DFT results

Within DFT (PBEsol), Hf3BN2 (space group Cmcm) is found to have a ρ_calc of 13.44 g/cm³, a formation energy ΔEcp relative to the most competing phases of 32 meV per atom and a DOS at EF of 0.28 per eV per atom.

Within r2SCAN meta-GGA, Zr5As2Te4 (space group C2/m) is found to have a ρ_calc of 6.71 g/cm³, a formation energy ΔEcp relative to the most competing phases of 1 meV per atom, a cohesive energy of 5.11 eV per atom and a DOS at EF of 0.57 per eV per atom.

Within r2SCAN meta-GGA, Mg3Au2Zn (space group Cmmm) is found to have a ρ_calc of 8.45 g/cm³, a formation energy ΔEcp relative to the most competing phases of 28 meV per atom, a cohesive energy of 2.69 eV per atom and a DOS at EF of 0.27 per eV per atom.

DyRh2Si2 (space group P4/nmm) was studied in r2SCAN meta-GGA, where its ρ_calc equals 8.63 g/cm³, its formation energy ΔEcp relative to the most competing phases equals 68 meV per atom and its DOS at EF equals 0.52 per eV per atom.